Simulation summary

HSE06 hybrid DFT predicts that CaVSi2O6 in C2/c has a highest V on-site moment magnitude within atom-centered spheres of 2.23 μ_B. r2SCAN meta-GGA gives Co4AuGa5 in P4/mmm a N(E_F) with SOC of 0.31 per eV per atom. r2SCAN+U+rVV10 shifted to the HSE06 gap predicts that BiCrI6 in C2 has a long-wavelength index of refraction of 2.51, a high-frequency dielectric constant of 6.32, a refractive index at a wavelength of 589 nm of 3.04, a long-wavelength Δn of 0.099, a birefringence Δn at 589 nm of 0.136 and a direct optical absorption onset E_onset at 1 μm⁻¹ of 2.03 eV. HSE06 hybrid DFT predicts that Cs₂KCu₂F₇ in I4/mmm has a calculated E_g^dir of 3.84 eV. r2SCAN meta-GGA gives TiFeZn₄ in F4̄3m a reflectance at a wavelength of 450 nm of 45 %, a reflectance at a wavelength of 550 nm of 59 %, a reflectance at a wavelength of 633 nm of 66 % and a reflectance at a wavelength of 650 nm of 67 %. r2SCAN meta-GGA predicts that YCu₉Ga₂ in I4₁/amd has a Cu–Cu nearest-neighbor distance of 2.44 Å, a first-neighbor distance r(Cu–Ga) of 2.46 Å and a first-neighbor distance r(Y–Cu) of 3.13 Å. r2SCAN shifted to the HSE06 gap gives Rb3Zn2PdF9 in P-3m1 a refractive index for 589 nm light polarised normal to the c axis of 1.60 and a refractive index along the c axis at 589 nm of 1.59. r2SCAN+U gives CaCu3Fe2Sb2O12 in Pn-3 an electric field gradient asymmetry η at the oxygen nucleus of 0.86, an unsigned quadrupole coupling constant (QCC) of O of 4.95 MHz and a frequency of the uppermost O NQR line of 1.34 MHz.